Task: estimate the DFT (r2SCAN) result for Sc3RuIn3Sn2 (P-62m).
Answer: In 5p orbital occupancy per atom 2.2, indium 5p band centre (filled states only, Fermi level at zero) -3.37 eV, Sn 5s orbital occupancy per atom 1.3, tin 5s band centre (filled states only, Fermi level at zero) -7.98 eV, Sn 5p orbital occupancy per atom 3.2 and tin 5p band centre (filled states only, Fermi level at zero) -2.84 eV

Q: What does r2SCAN+U give for monoclinic CuCr4O12 (C2, no. 5)?
A: The Cu atomic magnetic moment μ(Cu) is -0.58 μB.

Task: estimate the DFT (r2SCAN) result for LaScZrIr2 (I-4m2).
Answer: unscreened free-electron (Drude) plasma energy 2.65 eV, minimum principal-axis bare plasma energy ħω_p,min 2.46 eV, lowest plasmon energy ħω_pl 12.04 eV, total solar absorptance of an opaque surface 45 %, daylight transmission at 10 nm thickness 26 % and energy width ΔE of the hyperbolic window 0.00 eV

Q: What does r2SCAN+rVV10 give for rhombohedral Mg3ZnCl8 (R-3m, no. 166)?
A: The mh (∥ ab) is 3.8 m₀ and the hole effective mass along c is 2.9 m₀.

Task: estimate the hybrid DFT (HSE06) result for monoclinic RbPuTiCl6 (C2/c, no. 15).
Answer: calculated band gap Eg 1.66 eV

Q: What does r2SCAN+U give for monoclinic Ca3Cu3(AsO4)4 (C2, no. 5)?
A: The calculated Eg^dir is 2.25 eV.

Task: estimate the DFT (r2SCAN) result for triclinic Ce4C4Br3 (P-1, no. 2).
Answer: NN C–C separation 1.31 angstrom, minimum cerium–carbon bond distance d_min 2.34 angstrom and minimum cerium–bromine bond distance d_min 2.94 angstrom

Task: estimate the DFT (r2SCAN) result for Sc2BiO (P4/nmm).
Answer: density of states at the Fermi level 0.46 per eV per atom

Task: estimate the DFT (r2SCAN) result for tetragonal TmPaN2Se (I4mm, no. 107) (remark: 4f levels left out).
Answer: E_above_hull 1 meV per atom and mass density 9.36 g/cm³

Task: estimate the DFT (r2SCAN) result for KTlPtF6 (P-31c).
Answer: minimum platinum–fluorine bond distance d_min 1.95 angstrom, minimum potassium–fluorine bond distance d_min 2.69 angstrom and minimum thallium–fluorine bond distance d_min 2.74 angstrom

Task: estimate the r2SCAN+rVV10 result for Ba2ZnBi6 (C2/m).
Answer: calculated band gap including spin-orbit coupling 0.00 eV

Task: estimate the DFT (r2SCAN) result for iridium-193 Mössbauer spectra of hexagonal Sr2IrIn3 (P63/mmc, no. 194).
Answer: Ir Mössbauer isomer shift with respect to iridium metal -0.65 mm/s